HSE06 run on B2 NiMn [Pm-3m, no. 221] (remark: without LO-TO splitting) finished: highest optical phonon frequency at Γ = 256 1/cm